First-principles data

Task: estimate the DFT (PBEsol) result for Ba2SnTiO6 (Amm2).
Answer: longest Ba–neighbour distance in the first coordination sphere 2.988 Å

Task: estimate the DFT (PBEsol) result for GeMoSiZr (Pmmm, orthorhombic) (at 6 GPa).
Answer: atomic volume 16 Å³/atom